Calculated properties

| Formula | Symmetry | Method | Bulk modulus [GPa] |
|---|---|---|---|
| CaIrSiO6 | P-31c | DFT-r2SCAN | 131 |